In3Al2Sb3P2 in C2/m | PBEsol+D3 | computed band gap: 0.0 eV
HgZn7S7Se in P3m1 | PET-MAD-S 1.6 (machine-learned potential) (remark: without LO-TO splitting) | highest zone-center phonon frequency: 339 cm⁻¹
SrPbMgH6 in P3m1 | PBEsol | hole mass (harmonic mean over directions): 0.495 m_e | shear modulus (Hill average): 29.66 GPa | Young's modulus (Hill average): 70.59 GPa | elastic constant C11: 74.89 GPa | elastic constant C12: 13.84 GPa
Tl4SSe in C2/m, -2.4% biaxial strain in the (010) plane, other dimensions held | HSE03 | density of states within about 0.2 eV of the Fermi level: 0.071 states/eV per atom